Relaxed structures from a DFT study of the step O-MoCl4* + H2O → O-MoCl3(OH)* + HCl (earlier: MoCl5 binds at O-H and loses Cl as HCl) on hydroxylated α-Al2O3(0001), with 15.3 bridging OH per nm²

They can include metastable forms, forms that only their symmetry keeps from distorting, and reference structures, such as a clean host or a free molecule. Many lattices were held, and may come from another functional. Learned potentials proposed many of the starting structures, and made any amorphous part.

A slab (49 Al, 3 Cl, 21 H, 1 Mo and 85 O atoms, net moment 1 μB), relaxed in r2SCAN+rVV10 with the first 35 atoms held:
159
Lattice="12.5758 0 0 -6.2879 10.891 0 0 0 20" pbc="T T F"
Al 0.001 0 4.75
Al 8.085 1.556 4.75
Al 3.594 3.112 4.75
Al -0.897 4.668 4.75
Al 7.187 6.224 4.75
Al 2.696 7.78 4.75
Al -1.796 9.335 4.75
O 11.002 0.59 4.887
O 1.299 1.069 4.887
O 3.871 1.453 4.887
O 6.511 2.146 4.887
O 9.383 2.625 4.887
O -0.621 3.009 4.887
O 2.019 3.702 4.887
O 4.892 4.181 4.887
O 7.464 4.565 4.887
O -2.472 5.258 4.887
O 0.401 5.737 4.887
O 2.972 6.121 4.887
O 5.612 6.814 4.887
O -4.091 7.293 4.887
O -1.519 7.677 4.887
O 1.121 8.369 4.887
O 3.994 8.848 4.887
O 6.565 9.233 4.887
O -3.37 9.925 4.887
O -0.498 10.404 4.887
O 2.074 10.788 4.887
Al 5.39 1.038 5.752
Al 0.899 2.594 5.752
Al 8.984 4.149 5.752
Al 4.492 5.705 5.752
Al 0.001 7.261 5.752
Al -4.49 8.817 5.752
Al 3.594 10.373 5.752
Al 2.695 0.523 6.03
Al 10.78 2.073 6.026
Al 6.287 3.631 6.028
Al 1.8 5.187 6.03
Al -2.695 6.743 6.027
Al 5.39 8.299 6.03
Al 0.901 9.855 6.031
O 4.269 0.07 7.035
O 6.785 0.56 7.026
O 9.597 0.931 7.024
O -0.212 1.623 7.026
O 2.3 2.118 7.027
O 5.107 2.49 7.028
O 7.868 3.176 7.03
O 10.382 3.663 7.014
O 0.619 4.043 7.022
O 3.38 4.736 7.03
O 5.891 5.226 7.025
O 8.699 5.602 7.027
O -1.118 6.295 7.039
O 1.397 6.784 7.024
O 4.21 7.156 7.027
O 6.976 7.847 7.03
O -3.089 8.343 7.034
O -0.291 8.706 7.039
O 2.478 9.402 7.026
O 4.992 9.896 7.023
O -4.767 10.268 7.034
Al -0.001 0.003 7.902
Al 8.086 1.547 7.906
Al 3.596 3.116 7.908
Al -0.89 4.652 7.888
Al 7.183 6.221 7.9
Al 2.697 7.78 7.902
Al -1.799 9.346 7.9
Al 8.967 4.125 8.34
Al 5.39 1.053 8.36
Al 0.906 2.593 8.36
Al 4.491 5.71 8.362
Al 0.004 7.261 8.362
Al -4.497 8.831 8.359
Al 3.593 10.377 8.356
O 8.361 0.124 9.206
O 11.189 0.484 9.206
O 1.117 0.964 9.209
O 3.87 1.686 9.213
O 6.698 2.043 9.218
O 9.198 2.513 9.206
O -0.613 3.23 9.208
O 2.209 3.596 9.216
O 4.715 4.084 9.219
O 7.477 4.806 9.213
O -2.281 5.1 9.166
O 0.217 5.625 9.2
O 2.97 6.349 9.208
O 5.809 6.709 9.207
O 8.323 7.21 9.217
O 1.305 8.261 9.206
O 3.804 8.744 9.203
O 6.558 9.462 9.201
O -0.676 10.3 9.199
O -1.557 7.912 9.257
O -3.184 9.797 9.265
Al -2.676 6.64 10.011
Al 10.784 2.076 10.139
Al 1.804 5.19 10.149
Al 5.378 8.308 10.131
Al 0.923 9.858 10.144
Al 2.69 0.535 10.152
Al 6.303 3.649 10.151
Al 12.553 0.027 10.467
Al 8.066 1.58 10.476
Al 3.579 3.141 10.479
Al -0.898 4.681 10.461
Al 7.172 6.28 10.48
Al 2.673 7.8 10.472
Al -1.762 9.407 10.465
O 4.093 0.032 11.345
O 6.937 0.451 11.345
O 9.611 1.113 11.305
O 2.437 2.013 11.347
O 5.124 2.677 11.324
O -2.06 3.582 11.33
O 0.62 4.228 11.326
O 8.745 5.907 11.286
O -1.351 6.244 11.264
O 1.528 6.679 11.329
H -0.605 6.863 11.346
O 4.215 7.322 11.301
O 6.742 7.803 11.346
O -0.252 8.893 11.295
O 5.125 9.795 11.339
O -4.769 10.433 11.306
H 4.832 0.667 11.371
O -0.425 1.549 11.365
H 0.329 2.163 11.404
O 7.677 3.11 11.369
H 8.454 3.694 11.396
O 3.17 4.661 11.374
O 6.072 5.135 11.364
H 3.909 5.293 11.409
H 7.421 8.492 11.406
O 2.286 9.327 11.361
H 3.047 9.931 11.392
O -2.815 8.436 11.863
H 7.259 0.166 12.205
H 9.797 1.295 12.226
H 2.73 1.744 12.222
H 5.276 2.938 12.234
H -1.74 3.336 12.202
H 0.782 4.462 12.24
H 6.439 4.887 12.217
H 8.949 6.035 12.216
H 1.804 6.463 12.223
H 4.405 7.529 12.217
H -0.137 9.115 12.227
H 5.459 9.537 12.202
H -4.645 10.655 12.237
Mo -2.662 8.559 13.584
O -1.166 9.718 13.931
H -1.463 10.639 13.943
Cl -1.204 6.936 14.324
Cl 8.183 7.214 14.398
Cl -3.925 10.406 14.356

A slab (49 Al, 3 Cl, 21 H, 1 Mo and 85 O atoms, net moment 1 μB), relaxed in rev-vdW-DF2 with the first 35 atoms held:
159
Lattice="12.5758 0 0 -6.2879 10.891 0 0 0 20" pbc="T T F"
Al 0.001 0 4.75
Al 8.085 1.556 4.75
Al 3.594 3.112 4.75
Al -0.897 4.668 4.75
Al 7.187 6.224 4.75
Al 2.696 7.78 4.75
Al -1.796 9.335 4.75
O 11.002 0.59 4.887
O 1.299 1.069 4.887
O 3.871 1.453 4.887
O 6.511 2.146 4.887
O 9.383 2.625 4.887
O -0.621 3.009 4.887
O 2.019 3.702 4.887
O 4.892 4.181 4.887
O 7.464 4.565 4.887
O -2.472 5.258 4.887
O 0.401 5.737 4.887
O 2.972 6.121 4.887
O 5.612 6.814 4.887
O -4.091 7.293 4.887
O -1.519 7.677 4.887
O 1.121 8.369 4.887
O 3.994 8.848 4.887
O 6.565 9.233 4.887
O -3.37 9.925 4.887
O -0.498 10.404 4.887
O 2.074 10.788 4.887
Al 5.39 1.038 5.752
Al 0.899 2.594 5.752
Al 8.984 4.149 5.752
Al 4.492 5.705 5.752
Al 0.001 7.261 5.752
Al -4.49 8.817 5.752
Al 3.594 10.373 5.752
Al 10.78 2.072 6.049
Al -2.695 6.743 6.05
Al 2.694 0.523 6.053
Al 6.287 3.631 6.051
Al 1.8 5.187 6.052
Al 5.39 8.299 6.053
Al 0.9 9.855 6.054
O 6.785 0.558 7.048
O 9.598 0.933 7.046
O -0.215 1.624 7.048
O 2.3 2.115 7.049
O 10.382 3.662 7.036
O 0.621 4.044 7.044
O 5.891 5.223 7.047
O 8.701 5.603 7.049
O 1.398 6.782 7.046
O 4.212 7.157 7.049
O 2.476 9.403 7.048
O 4.993 9.893 7.045
O 4.267 0.071 7.058
O 5.109 2.491 7.05
O 7.865 3.176 7.052
O 3.377 4.737 7.052
O -1.12 6.295 7.061
O 6.974 7.848 7.052
O -3.089 8.341 7.056
O -0.288 8.708 7.06
O -4.765 10.27 7.056
Al -0.001 0.003 7.933
Al 8.086 1.547 7.937
Al 3.596 3.116 7.939
Al -0.89 4.652 7.919
Al 7.183 6.221 7.931
Al 2.696 7.78 7.933
Al -1.798 9.346 7.93
Al 5.39 1.052 8.394
Al 0.906 2.593 8.394
Al 8.967 4.125 8.372
Al 4.491 5.71 8.396
Al 0.005 7.26 8.394
Al -4.497 8.831 8.391
Al 3.593 10.377 8.39
O -2.281 5.102 9.211
O 0.22 5.624 9.244
O 3.805 8.744 9.248
O 6.555 9.461 9.245
O -0.673 10.299 9.242
O 8.359 0.123 9.251
O 11.188 0.486 9.25
O 1.119 0.962 9.254
O 3.868 1.684 9.257
O 6.697 2.046 9.262
O 9.201 2.513 9.251
O -0.615 3.229 9.254
O 2.208 3.597 9.261
O 4.717 4.083 9.264
O 7.477 4.806 9.259
O 2.968 6.348 9.253
O 5.807 6.711 9.251
O 8.324 7.211 9.263
O -1.556 7.911 9.298
O 1.303 8.263 9.251
O -3.186 9.797 9.311
Al -2.675 6.642 10.068
Al 2.691 0.534 10.208
Al 10.784 2.077 10.193
Al 6.305 3.65 10.205
Al 1.806 5.19 10.203
Al 5.377 8.308 10.184
Al 0.921 9.858 10.199
Al 12.552 0.027 10.528
Al 8.065 1.581 10.537
Al 3.579 3.141 10.541
Al -0.898 4.684 10.522
Al 7.17 6.283 10.54
Al 2.671 7.801 10.534
Al -1.765 9.404 10.525
O -1.343 6.257 11.334
O 4.098 0.037 11.412
O 6.924 0.453 11.416
H 4.85 0.677 11.437
O 9.615 1.097 11.373
O -0.419 1.557 11.436
O 2.423 2.013 11.418
O 5.129 2.66 11.391
O 7.685 3.12 11.44
O 10.501 3.586 11.4
O 0.624 4.211 11.393
O 3.177 4.668 11.445
O 6.059 5.138 11.434
O 8.748 5.896 11.356
O 1.513 6.68 11.398
H -0.587 6.886 11.406
O 4.218 7.305 11.369
O 6.749 7.814 11.416
O -0.251 8.877 11.362
O 2.291 9.334 11.433
O 5.109 9.798 11.408
O -4.766 10.412 11.372
H 0.347 2.176 11.473
H 8.476 3.705 11.466
H 3.926 5.307 11.478
H 7.431 8.519 11.464
H 3.064 9.945 11.461
O -2.823 8.432 11.959
H 7.262 0.159 12.278
H 9.8 1.297 12.302
H 2.73 1.738 12.299
H 5.282 2.928 12.309
H -1.742 3.335 12.278
H 0.789 4.456 12.316
H 6.439 4.881 12.291
H 8.95 6.061 12.292
H 1.801 6.461 12.299
H 4.409 7.526 12.292
H -0.15 9.115 12.304
H 5.454 9.534 12.278
H -4.64 10.641 12.314
Mo -2.671 8.564 13.69
O -1.143 9.705 14.022
H -1.424 10.643 14.05
Cl -1.243 6.911 14.432
Cl -3.906 10.451 14.431
Cl 8.141 7.263 14.51

A slab (49 Al, 3 Cl, 21 H, 1 Mo and 85 O atoms, net moment 1 μB), relaxed in PBEsol with the first 35 atoms held:
159
Lattice="12.5758 0 0 -6.2879 10.891 0 0 0 20" pbc="T T F"
Al 0.001 0 4.75
Al 8.085 1.556 4.75
Al 3.594 3.112 4.75
Al -0.897 4.668 4.75
Al 7.187 6.224 4.75
Al 2.696 7.78 4.75
Al -1.796 9.335 4.75
O 11.002 0.59 4.887
O 1.299 1.069 4.887
O 3.871 1.453 4.887
O 6.511 2.146 4.887
O 9.383 2.625 4.887
O -0.621 3.009 4.887
O 2.019 3.702 4.887
O 4.892 4.181 4.887
O 7.464 4.565 4.887
O -2.472 5.258 4.887
O 0.401 5.737 4.887
O 2.972 6.121 4.887
O 5.612 6.814 4.887
O -4.091 7.293 4.887
O -1.519 7.677 4.887
O 1.121 8.369 4.887
O 3.994 8.848 4.887
O 6.565 9.233 4.887
O -3.37 9.925 4.887
O -0.498 10.404 4.887
O 2.074 10.788 4.887
Al 5.39 1.038 5.752
Al 0.899 2.594 5.752
Al 8.984 4.149 5.752
Al 4.492 5.705 5.752
Al 0.001 7.261 5.752
Al -4.49 8.817 5.752
Al 3.594 10.373 5.752
Al 2.694 0.523 6.044
Al 10.78 2.073 6.04
Al 6.287 3.631 6.042
Al 1.8 5.187 6.044
Al -2.695 6.743 6.041
Al 5.39 8.299 6.045
Al 0.9 9.855 6.045
O 4.268 0.071 7.048
O 6.784 0.558 7.037
O 9.599 0.932 7.035
O -0.214 1.624 7.038
O 2.299 2.115 7.039
O 5.11 2.49 7.04
O 7.866 3.178 7.041
O 10.381 3.662 7.026
O 0.622 4.043 7.034
O 3.378 4.737 7.042
O 5.891 5.223 7.037
O 8.702 5.603 7.039
O 1.396 6.782 7.036
O 4.213 7.156 7.038
O 6.974 7.848 7.042
O -3.09 8.341 7.045
O 2.475 9.403 7.038
O 4.991 9.893 7.035
O -4.765 10.269 7.047
O -1.12 6.297 7.052
O -0.288 8.707 7.051
Al -0.002 0.002 7.918
Al 8.086 1.547 7.921
Al 3.597 3.116 7.924
Al -0.89 4.652 7.904
Al 7.184 6.221 7.916
Al 2.696 7.779 7.917
Al -1.798 9.346 7.915
Al 5.39 1.052 8.378
Al 0.906 2.592 8.378
Al 8.968 4.126 8.357
Al 4.49 5.709 8.379
Al 0.002 7.26 8.38
Al -4.496 8.832 8.376
Al 3.591 10.377 8.373
O 8.36 0.125 9.228
O 11.189 0.484 9.229
O 1.117 0.961 9.235
O 3.869 1.685 9.236
O 6.699 2.044 9.241
O 9.199 2.513 9.229
O -0.614 3.231 9.23
O 2.209 3.595 9.239
O 4.716 4.083 9.242
O 7.479 4.809 9.238
O -2.281 5.101 9.194
O 0.218 5.624 9.223
O 2.968 6.348 9.23
O 5.808 6.71 9.23
O 8.323 7.211 9.243
O 1.302 8.261 9.233
O 3.802 8.743 9.225
O 6.556 9.462 9.224
O -0.672 10.299 9.221
O -1.557 7.913 9.279
O -3.184 9.797 9.29
Al -2.676 6.643 10.047
Al 2.69 0.533 10.181
Al 10.784 2.077 10.163
Al 6.306 3.651 10.176
Al 1.805 5.188 10.174
Al 5.374 8.307 10.153
Al 0.923 9.858 10.175
Al 12.55 0.028 10.504
Al 8.065 1.581 10.509
Al 3.579 3.141 10.513
Al -0.9 4.684 10.495
Al 7.169 6.286 10.514
Al 2.668 7.8 10.506
Al -1.76 9.408 10.498
O 9.615 1.096 11.339
O 8.744 5.903 11.335
O -1.344 6.255 11.307
O 4.216 7.3 11.334
O -0.251 8.881 11.337
O -4.769 10.409 11.345
O 4.098 0.041 11.381
O 6.931 0.449 11.388
H 4.847 0.688 11.396
O -0.423 1.559 11.404
O 2.426 2.009 11.387
H 0.347 2.18 11.428
O 5.13 2.66 11.358
O 7.685 3.12 11.407
O 10.503 3.58 11.369
H 8.485 3.7 11.422
O 0.622 4.208 11.359
O 3.174 4.669 11.412
O 6.067 5.132 11.406
H 3.922 5.315 11.432
O 1.519 6.673 11.37
H -0.59 6.89 11.372
O 6.742 7.819 11.385
H 7.416 8.539 11.415
O 2.294 9.336 11.4
O 5.108 9.793 11.377
H 3.072 9.944 11.413
O -2.813 8.432 11.926
H 7.304 0.13 12.227
H -1.708 3.305 12.227
H 6.492 4.845 12.233
H 1.851 6.427 12.249
H 5.481 9.505 12.227
H 9.805 1.313 12.262
H 2.753 1.709 12.253
H 5.283 2.953 12.268
H 0.792 4.474 12.275
H 8.938 6.116 12.263
H 4.414 7.539 12.251
H -0.176 9.137 12.279
H -4.621 10.627 12.289
Mo -2.663 8.578 13.648
O -1.131 9.696 13.967
H -1.422 10.633 13.97
Cl -1.279 6.932 14.424
Cl -3.855 10.484 14.356
Cl 8.147 7.334 14.494
